Calculated properties

We ran ωB97M-V/SMD//B3LYP-D4 on the first intermediate in the aqueous cleavage of the Sn-O bond of Sn(OH)2F-OSn(OH)3 (a cluster model of SnO2) by HF2⁻ (3 further explicit waters, etchant at 1 mol/L, a path on which the metal first binds the new group; at this point: with the bond whole and a new group other than water on the metal) and found that its Wiberg bond order (WBO) of the tin–oxygen bond to the leaving group is 0.43, its q_IAO(central Sn) is 2.03 e and its IAO-derived partial atomic charge on the O being displaced is -0.88 e.

We ran r2SCAN ΔSCF on r2SCAN+rVV10 geometries on an O atom (in C9H17N2O3Zr; bonded to C and O, and to Zr of the surface) of the adsorbed product of the step O-Zr(C5H5)(NMe2)2* + O3 → O-Zr(C5H5)(NMe2)(NMeCH2-OOOH)* (earlier: ZrCp(NMe2)3 binds at O-H and loses NMe2 as HNMe2) on (-111)-oriented monoclinic ZrO₂ after surface hydroxylation (4.5 × 10¹⁴ OH/cm² in bridging sites) (coverage 0.75 per nm²) (remark: not checked against measurements; the product may have lower forms; less sure, as electrons probably drifted into a level that the hole pulls down) and found that its O 1s core-level shift with respect to O bound to another O in gaseous O₃ is -3.77 eV and its final-state part of ΔBE(O 1s) vs. O bonded to O in O₃(g) is -2.87 eV.

When a cluster of 3 copper atoms on the bare (001) face of C54 TiSi₂ (lowest form found, including any reaction with the surface) is calculated with r2SCAN+rVV10 (remark: this method missed its lab check; may include a change of the surface itself; it reacts with the surface, and a lower structure may well be missing; the thin slab distorts; the surface is metastable, as it has a lower form), the average adatom–adatom binding energy per atom of the cluster, isolated-adatom reference (positive = attractive) is -0.37 eV, the formation energy per atom relative to the bulk metal is -0.55 eV and the E_bind per atom, free-atom reference (positive = stable) is 4.69 eV.

We ran r²SCAN on an O atom (bonded to 1 In and 3 Zn; 3.07 Å from the defect) at an O vacancy holding one H (charge +1; as H on metal; the missing O was bonded to 4 Zn; nearest metals Zn at 1.9 Å, Zn at 2.0 Å, Zn at 2.2 Å, Zn at 2.3 Å and Zn at 2.7 Å) in amorphous In-Zn oxide (In:Zn = 1:5) (remark: such values missed their lab check; a learned potential made the glass) and found that its oxygen-17 quadrupolar coupling C_Q is 1.13 MHz and its η (EFG) is 0.55.

We ran r2SCAN+rVV10 on Mo_2 cluster on 1L-MoTe₂ (lowest form found, unreacted with the surface) (remark: this method missed its lab check; an atom lies within the surface; the cluster lies on the sheet's other side; rests on an intact structure that is metastable against reacting with the surface) and found that its average adatom–adatom binding energy per atom of the cluster, isolated-adatom reference (positive = attractive) is -1.11 eV and its adatom detachment energy (one atom, final state an isolated adatom) is -2.21 eV.

We ran r2SCAN with HSE06 band edges on Ga on Al's site in InAl3P4 (space group P-43m) (an ordered alloy, in the growth that favours it most, with chemical potentials relative to the elements of -1.05 eV for Ga and -1.49 eV for Al) (remark: not checked against measurements) and found that its formation energy (charge 0, Fermi level at VBM) is 0.04 eV and its formation energy ΔE_f with the Fermi level at the center of the bandgap is 0.04 eV.

We ran r2SCAN ΔSCF on r2SCAN+rVV10 geometries on a surface W atom (bonded to H and 10 W; level with the adsorbate-free surface's top heavy atom; one of 2 alike) beside the adsorbed product of the step N2H4 → NHNH2* + H* (N2H4 dissociates at a bond to H) on bare (110)-oriented tungsten surface (coverage 0.88 per nm²) (remark: its lab check passed, but had no case like this; the product may have lower forms) and found that its W 4f7/2 core-level binding energy relative to E_F (calibrated against one experimental peak) is 31.16 eV, its XPS chemical shift of W 4f7/2 from the substrate component is -0.23 eV, its initial-state W 4f7/2 chemical shift referenced to the substrate signal is -0.04 eV and its W 4f7/2 core-level shift from the substrate line (final-state part only) is -0.19 eV.

When the reaction Rh(acac)(cod)* → Rh(cyclo[CH2CH2CHCHCH2CHCHCH])(acac)* + H* on Rh(211) precovered with 7.9 O per nm² (1.78 nm² cell, acac: acetylacetonate, cod: 1,5-cyclooctadiene) is calculated with r2SCAN+rVV10//rev-vdW-DF2 (remark: the same calculation in rev-vdW-DF2 missed its lab check on clean surfaces' barriers; the surface itself rearranges; the barrier may be too high, as the path starts above the reactants' lowest state; the slab's lower magnetic state isn't used), the activation energy (E_a) relative to the adsorbed reactant state is 1.19 eV.

When the oxidation of the Si–Ge bond in the SiGe cluster model SiH₃-GeH₃ by ClO⁻ in water (3 further explicit waters, etchant at 1 mol/L, an alternative to the lowest path found, multistep oxidation) is calculated with ωB97M-V/SMD//B3LYP-D4 (remark: this method missed its lab check; the vibrations don't confirm a saddle; only the oxidant's O transfer was searched, and its Cl transfer may be much faster; ωB97M-V's barriers for Ge and SiGe are far above those from measured etch rates), the maximum Gibbs energy rise from the reactants or any minimum to a later transition state at 25 °C is 62.6 kJ/mol.

When the transition state of the gas-phase ligand exchange Ni(Me-amd)2 + AlH3 → NiH(Me-amd) + AlH2(Me-amd) (triplet path, step 2 of 2; Me-amd: N,N'-dimethylacetamidinate) is calculated with ωB97X-D3(BJ), the spin density summed over the first reactant's atoms is 1.82.

We ran PBEsol ΔSCF on HSE06 geometries on an In atom (bonded to 5 O at 2.04 to 2.44 Å and 1 F at 2.30 Å; bonded to the added F; 1.3 Å into the amorphous InGaZnO4 from the interface) at an O vacancy with added F (charge +1; 0.5 Å into the amorphous SiO2 from the interface) in a stack of SiO₂ on InGaZnO₄ (both amorphous, model 2) (remark: atoms' shifts narrowly missed their lab check; one small model of the interface; includes a wider rearrangement of the stack) and found that its In 3d core-level shift relative to the same atom in the defect-free structure is 0.65 eV, its initial-state component of the In 3d CLS vs. the same atom in the defect-free cell is 0.67 eV and its screening part of the defect-induced In 3d core-level shift (same atom, with vs. without the defect) is -0.02 eV.

We ran HISS on an As dangling bond (backed by three Ga) near the interface of HfO2 on GaAs(110) (1.2 Å into the GaAs from interface 2, the lower (110) face of GaAs against HfO2, total charge 0, reaction: As• + NH3 → As-NH2 + H) (remark: one path at one site in one model; the released atom ends up bonded, not free; not checked against measurements) and found that its E_TS − E_IS is 2.48 eV, its activation energy for the reverse reaction, E_a,r is 0.33 eV and its reaction energy, ΔE is 2.15 eV.

We ran r2SCAN ΔSCF on r2SCAN+rVV10 geometries on an F atom (bonded to Si of the surface; one of 3 alike) of reacted NF3 (split into N (on Si) and 3 × F (on Si)) on Si(100)-(2×1), with one F on each dimer atom (coverage 0.85 per nm²) (remark: other products may be lower) and found that its F 1s binding energy (referenced to the vacuum level of the adsorbate-free surface, calibrated to one measured line) is 693.09 eV.

We ran LAK on r2SCAN geometries on an O atom (bonded to 2 Ga and 1 Zn; 3.51 Å from the defect) at interstitial H (charge +1; as a hydroxyl; nearest metals Ga at 2.4 Å, Zn at 2.5 Å, Zn at 2.6 Å, Ga at 2.8 Å and Ga at 3.1 Å) in amorphous Ga-Zn oxide (Ga:Zn = 2:1) (remark: such values missed their lab check; a learned potential made the glass) and found that its oxygen-17 quadrupolar coupling C_Q is 4.64 MHz.

We ran r2SCAN+rVV10 on an antiparallel bilayer of MgCl2 on HfS2 in AbC AcB stacking (sites lettered from the bottom, anions in capitals, strained to a common lattice) (remark: not checked against measurements) and found that its vertical separation between the closest atomic planes of neighboring layers is 3.106 Å, its potential step (top vacuum minus bottom vacuum) is 76.9 mV, its in-plane rigid-layer mode frequency is 18.5 1/cm, its ω_LBM (rigid layers) is 38.0 1/cm and its interlayer electron transfer (bottom to top) is -1.96 ×10¹² cm⁻².

When one He atom in vitreous MgAl₂O₄ is calculated with transition-state theory on r2SCAN+rVV10 (remark: not checked against measurements; a learned potential made the glass; uncertain by an order of magnitude or more; a real film may be far more permeable), the log10 P (P in mol m⁻¹ s⁻¹ Pa⁻¹, dilute gas, 25 °C, median of 5 cells) is -40.7, the log10 P (P in mol m⁻¹ s⁻¹ Pa⁻¹, dilute gas, 200 °C, median of 5 cells) is -30.7 and the log10 P (P in mol m⁻¹ s⁻¹ Pa⁻¹, dilute gas, 400 °C, median of 5 cells) is -25.6.

When platinum interfacial diffusion at the coincidence-lattice interface of Cu(111) against Si₃N₄(0001) in its β phase (matched at 9:1 surface cells, rotated by 0°, Si3N4 strained by -0.3% and -0.3%) is calculated with PBEsol (remark: the same calculation in r2SCAN missed its lab check; an idealized interface), the substitutional Pt energy relative to the most stable Pt site there is 0.00 eV, the energy of the Pt_Cu–v_Cu pair above the most favourable Pt configuration there is 0.80 eV and the E(Pt interstitial or interstitialcy) − E(most stable Pt state there) is 0.42 eV.

We ran harmonic transition-state theory on rev-vdW-DF2 on RhCl₃* → RhCl₂* + Cl* on Si-terminated RhSi(011) (MnP type, b < a < c) with 20.2 Rh nm⁻² preadsorbed (1.58 nm² cell) (remark: this method missed its lab check on clean surfaces' barriers; an adsorbed state may be short-lived; it may split as it lands; the saddle is mainly another motion than the bond's breaking; may be too fast, as any rise to the separated fragments isn't counted) and found that its log10(k_1/s⁻¹), forward step, T = 200 °C is 10.4, its log10(k_1/s⁻¹), forward step, T = 300 °C is 10.8 and its log10(k_1/s⁻¹), forward step, T = 400 °C is 11.0.

When the transition state in the aqueous cleavage of the Ge-Si bond of GeH3-SiH3 (a cluster model of SiGe) by HF2⁻ with NH4⁺ (3 further explicit waters, etchant at 1 mol/L, its parts already together, direct path with no adduct; at this point: Ge-F forms, Ge-Si breaks and H transfer) is calculated with B3LYP-D4/C-PCM, the distance between the central Ge and the leaving Si is 3.172 Å, the modulus of the imaginary frequency ω_i is 279 1/cm, the bond-forming Ge–F distance is 1.892 Å and the entering group–reaction centre–leaving group angle is 171 °.

We ran PBEsol + non-self-consistent spin-orbit coupling on rescaled r2SCAN geometries on a suspended (112)-oriented film, 1.09 nm in thickness, of NbP (space group I4₁md) (10 atomic layers, unlike faces with the top one Nb-terminated, with 3.4 F atoms/nm² adsorbed in an ordered layer on the top face, 300 K, current along [1-10]) (remark: not checked against measurements; functionals differ widely on its moments) and found that its ballistic conductance normalised to width is 3.21 G₀/nm, its ballistic conductance per unit cross-sectional area is 0.229 ×10¹⁵ S/m², its ratio of ballistic conductance per cross-sectional area to that of the bulk is 3.55, its electrical conductivity normalized to the bulk value for the same constant relaxation time is 1.62 and its ballistic conductance relative to the clean film along the same crystal direction is 0.870.

When a PtSSe (Se-Pt-S from the bottom) on HfS₂ bilayer in AbC CbA stacking (sites lettered from the bottom, anions in capitals, strained to a common lattice) is calculated with LDA (remark: not checked against measurements), the relative stacking energy (AbC AcB set to zero) is 68.45 meV per unit cell, the vertical separation between the closest atomic planes of neighboring layers is 3.502 Å and the potential step (top vacuum minus bottom vacuum) is -439.1 mV.

We ran PBEsol on the band of the Hf-Cl stretch of Cl bonded to Hf (2 modes per cell) at the reacting site after the step O-HfCl3* + H2O → O-HfCl2(OH)* + HCl (earlier: HfCl4 binds at O-H and loses Cl as HCl) on hydroxylated monoclinic HfO2(-111), with 2.3 terminal OH and 2.3 bridging OH per nm² (1.3 nm² cell) (remark: not checked against measurements; the product may have lower forms; less sure, as it couples to atoms that were held) and found that its integrated IR absorption intensity per cell, polarised along the surface normal is 17 km/mol.

We ran r2SCAN+rVV10 on a surface Ni atom (bonded to 5 Si, and to Mg of the adsorbate; 0.1 Å below the adsorbate-free surface's top heavy atom) beside adsorbed MgCp2 (with a ligand detached from its metal) on clean NiSi(010) (Pnma setting, b the shortest axis) (coverage 0.89 per nm²) (remark: the thin slab distorts; the surface is metastable, as it has a lower form; partly dissociated, with a bond stretched by over 18%; at best metastable, as a reacted form is lower) and found that its shortest Ni–Si bond is 2.27 Å, its d_max(Ni–Si) is 2.64 Å and its r(Ni_surf–Mg_ads) is 2.65 Å.

We ran ωB97M-V//ωB97X-D3(BJ) on the homogeneous gas reaction in which RuH₂(PF₃)₃ oxidatively adds SiH₂Cl₂ to afford RuH₂(SiH₂Cl)Cl(PF₃)₃ (remark: this method missed its lab check on activation energies) and found that its 298 K activation enthalpy for the singlet channel measured from the separated-reactant asymptote is -29.0 kJ/mol.